## Na$_2$Si$_2$O$_5$ (amorphous), reaction Na-O + H2O → Na-OH + H-O of one molecule with one Na-O bond, at a representative 2.33 Å Na–O bond, with the attacked Na coordinated by 5 O, and the leaving O by 1 Si and 3 Na at 94°, 101° and 113° to that bond
rev-vdW-DF2 on r2SCAN+rVV10 geometries results
remark: the same calculation in r2SCAN+rVV10 missed its lab check on reaction energies; a learned potential made the glass; other bonds change too; the search is unsure in glasses with a metal; the attacked bond doesn't fully break
energy change on reaction, starting from the free gas and the gas-free glass (negative when favoured): 0.67 eV

## SiMe4 adsorbed on α-quartz SiO2(0001) with 9.7 geminal silanols per nm², molecular adsorption, coverage 0.70 nm⁻²
RPBE-D3//r2SCAN+rVV10 results
remark: the same calculation in r2SCAN+rVV10 missed its lab check
E$_{ad}$ (negative values indicate attraction to the surface): -0.32 eV

## a-InGaZnO$_4$, Zn atom (bonded to 4 O; 3.46 Å from the defect) at an O vacancy (charge +2; the missing O was bonded to 1 In and 2 Ga; nearest metals In at 2.1 Å, Ga at 2.6 Å, Ga at 2.7 Å, Ga at 2.8 Å and Zn at 3.0 Å)
LAK on r2SCAN geometries results
remark: such values missed their lab check; a learned potential made the glass; includes a lasting rearrangement of the glass
⁶⁷Zn quadrupole coupling constant (C_Q): 32.2 MHz

## the product complex of the gas-phase reaction Si(CH3)3(NHSi(CH3)3) + Si(OH)(OSiH3)3 → Si(CH3)3(OSi(OSiH3)3) + Si(CH3)3(NH2), singlet; second reactant: a molecular model of a lone silanol; surface modeled: silica
r2SCAN-D4//ωB97X-D3(BJ) results
remark: not checked against measurements
relative enthalpy at 298 K (vs. separated reactants): -90.4 kJ mol⁻¹

## gas-phase dissociative ionization e⁻ + Zr(NMe2)(OH) → Zr(OH)⁺ + NMe2 + 2 e⁻
ωB97M-V//ωB97X-D3(BJ) results
remark: not checked against measurements; a ground state's spin is unsure; spin-contaminated
0 K thermochemical threshold energy: 9.88 eV

## 3C-SiC, interstitial Ti atom (Ti$_{i}$)
r2SCAN with HSE06 band edges results
remark: a lower state may be missing; less sure for a partly filled d or f shell
(+1/+2) defect level above the top of the valence band: 1.75 eV
(+1/+2) defect level below the bottom of the conduction band: 0.48 eV
(0/+1) defect level above the top of the valence band: 2.17 eV
donor ionization energy (0/+1): 0.06 eV

## TaN [P-6m2], vacancy-assisted Si migration, occupying the N lattice site, associated with a missing N atom
RPBE on r2SCAN geometries results
remark: the same calculation in r2SCAN missed its lab check; may not be converged with the cell's size
activation energy of diffusion at a fixed vacancy concentration: 3.64 eV

## corundum (Al$_2$O$_3$), Si–Si complex (Si$_{Al}$–Si$_{Al}$), charge -2, atom: Si with 3 O at 1.89 Å, 1 Si at 2.17 Å and 1 Al at 2.45 Å, part of the defect
r2SCAN ΔSCF results
remark: such values missed their lab check; the frozen core may make Si's shifts 10 to 20% too large
Si 2p core-level shift with respect to Si_Al in the +1 charge state: -5.35 eV
Si 2p initial-state CLS vs. Si_Al (q = +1): -5.01 eV
Si 2p XPS shift due to final-state effects (referenced to silicon substituting for aluminum in the +1 charge state): -0.34 eV